First-principles data

compound & symmetry & theory & lowest zone-center optical phonon frequency (negative if imaginary) [cm^-1] \\
\hline
InSbSeTe2 & C2/m & PET-MAD-S 1.6+D3(BJ) (machine-learned potential) & 41.51 \\